Calculated properties

CaTiO₃ (perovskite, 8 f.u. cell, 4 Na in place of Ca, 4 Ta in place of Ti), one stress-free quasi-random supercell, space group: P1, pseudocubic axes: a ≤ b ≤ c, single domain, temperature: 0 K, strain: fixed | PBEsol (remark: the same calculation in r2SCAN+rVV10 missed its lab check; the perovskite cell's tilts and polarity may come from its cation order; the cell is polar, so this may be a frozen ferroelectric's response; r2SCAN+rVV10 overestimates undoped CaTiO3's permittivity) | minimum eigenvalue of the total (electronic + ionic) dielectric tensor 88.2 | middle eigenvalue of the static dielectric tensor 126 | largest principal static dielectric constant 160
Ruddlesden–Popper (RP) compound Ba₄Hf₃O₁₀, (001)-oriented film under +2% biaxial strain, space group I4/mmm, axes of the ideal Ruddlesden-Popper cell with a ≤ b, single domain, 0 K, constant strain | r2SCAN+rVV10 with PBEsol's Born charges and ε∞ (remark: not checked against measurements; functionals give different space groups) | minimum eigenvalue of the total (electronic + ionic) dielectric tensor 20.8 | middle eigenvalue of the static dielectric tensor 52.7 | largest principal static dielectric constant 52.7